Calculated properties

Within GGA-PBEsol, wurtzite Al0.75Sc0.25N in which Mg replaces 4.17% of the cations and O replaces 4.17% of the anions (σ = 0, Al34Sc12Mg2N46O2 SQS (one configuration), homogeneous P reversal, wurtzite → h-BN-like → inverted wurtzite) (remark: not checked against measurements) is found to have a ΔE_sw (switching barrier) of 81.8 meV per formula unit and an energy difference between the reversed and initial states at fixed dopant positions of 8.7 meV per formula unit.
polar o-Hf0.5Zr0.5O2 with 6.25% of the cations replaced by Ge (uniform cation-plane-crossing switching path through Pbcm (oxygen crosses), (111) film, ε_biax = -2%, one quasirandom Hf15Zr15Ge2O64 cell) was studied in DFT-LDA (remark: not checked against measurements), where its ΔE_sw (switching barrier) equals 123.7 meV per formula unit, its energy difference between the reversed and initial states at fixed dopant positions equals -9.9 meV per formula unit and its spontaneous polarization P_s (half the switched charge along c) equals 72.7 μC/cm2.
polar orthorhombic (Pca21) HfO2 with Sc on 6.25% of the cation sites and F on 3.12% of the anion sites (zero stress, single Hf30Sc2O62F2 SQS cell, homogeneous polarization switching with polar and spacer layers interchanged) was studied in HSE06 on r2SCAN+rVV10 geometries (remark: not checked against measurements; may be too low, as this method's own top may lie elsewhere; another path to the same state is lower), where its ΔE_sw (switching barrier) equals 61.5 meV per formula unit.
Within r²SCAN, polar orthorhombic (Pca21) Hf0.5Zr0.5O2 with La on 6.25% of the cation sites, Ga on 6.25% of the cation sites and compensating vacancies on 3.12% of the O sites (stress-free, one quasi-random Hf14Zr14La2Ga2O62 cell, lowest unconstrained path found for polarization reversal in 32 formula units) (remark: not checked against measurements; the path passes a structure below both polar states) is found to have a ΔE_sw (switching barrier) of 7.3 meV per formula unit.
polar orthorhombic HfO2 (space group Pca2_1) with 6.25% of the cations replaced by Sc and 6.25% by Nb (zero pressure, single Hf28Sc2Nb2O64 SQS realization, uniform (no nucleation or domain walls) switching via Pbcm with through-plane O displacement past the cations) was studied in GGA-PBEsol (remark: not checked against measurements), where its ΔE_sw (switching barrier) equals 158.3 meV per formula unit, its energy difference between the reversed and initial states at fixed dopant positions equals 1.2 meV per formula unit and its spontaneous polarization P_s (half the switched charge along c) equals 67.7 μC/cm2.
polar orthorhombic (Pca21) Hf0.5Zr0.5O2 with Ce on 6.25% of the cation sites ((001) film at 0% biaxial strain, one quasi-random Hf15Zr15Ce2O64 cell, uniform polarization reversal with the polar and spacer layers swapping roles) was studied in GGA-PBEsol (remark: not checked against measurements), where its ΔE_sw (switching barrier) equals 49.3 meV per formula unit, its energy difference between the reversed and initial states at fixed dopant positions equals -0.3 meV per formula unit and its spontaneous polarization P_s (half the switched charge along c) equals 51.5 μC/cm2.
the polar Pca2₁ phase of ZrO2 with 6.25 cat.% Y and compensating vacancies on 1.56% of O sites (uniform cation-plane-crossing switching path through Pbcm (oxygen crosses), (001) film, ε_biax = -1%, one quasirandom Zr30Y2O63 cell) was studied in HSE06 on r2SCAN+rVV10 geometries (remark: not checked against measurements), where its ΔE_sw (switching barrier) equals 161.3 meV per formula unit.
polar o-HfO2 with 6.25% of the cations replaced by Ti ((111) film, ε_xx = ε_yy = 0%, single SQS cell (Hf30Ti2O64), lowest unconstrained switching pathway found, 32 f.u. switched) was studied in GGA-PBEsol (remark: not checked against measurements), where its ΔE_sw (switching barrier) equals 47.1 meV per formula unit.
polar orthorhombic (Pca21) Hf0.5Zr0.5O2 with Y on 6.25% of the cation sites, Ga on 6.25% of the cation sites and compensating vacancies on 3.12% of the O sites (stress-free, one quasi-random Hf14Zr14Y2Ga2O62 cell, uniform polarization reversal with the polar and spacer layers swapping roles) was studied in r2SCAN+rVV10 (remark: not checked against measurements), where its ΔE_sw (switching barrier) equals 49.4 meV per formula unit, its energy difference between the reversed and initial states at fixed dopant positions equals 44.0 meV per formula unit and its spontaneous polarization P_s (half the switched charge along c) equals 38.8 μC/cm2.
the polar Pca2₁ phase of HfO2 with 3.12 cat.% Ca and compensating vacancies on 1.56% of O sites (uniform cation-plane-crossing switching path through Pbcm (oxygen crosses), (001) film, ε_biax = -3%, one quasirandom Hf31CaO63 cell) was studied in HSE06 on r2SCAN+rVV10 geometries (remark: not checked against measurements), where its ΔE_sw (switching barrier) equals 143.7 meV per formula unit.
the polar Pca2₁ phase of HfO2 with 3.12 cat.% Mg and compensating vacancies on 1.56% of O sites (Hf31MgO63 SQS (one configuration), (111) film strained biaxially by -2%, collective polarization reversal, o-t-o path) was studied in r2SCAN+rVV10 (remark: not checked against measurements), where its ΔE_sw (switching barrier) equals 59.9 meV per formula unit, its energy difference between the reversed and initial states at fixed dopant positions equals 12.4 meV per formula unit, its spontaneous polarization P_s (half the switched charge along c) equals 53.1 μC/cm2 and its spontaneous polarization P_s perpendicular to the film plane equals 31.7 μC/cm2.
the polar Pca2₁ phase of ZrO2 with 3.12 cat.% Ca and compensating vacancies on 1.56% of O sites ((001) film with ε_xx = ε_yy = -2% in the film plane, one Zr31CaO63 SQS supercell, homogeneous reversal, former spacer layers carrying the polarization afterwards and former polar layers acting as spacers) was studied in DFT-LDA (remark: not checked against measurements), where its ΔE_sw (switching barrier) equals 40.3 meV per formula unit, its energy difference between the reversed and initial states at fixed dopant positions equals 25.1 meV per formula unit and its spontaneous polarization P_s (half the switched charge along c) equals 56.0 μC/cm2.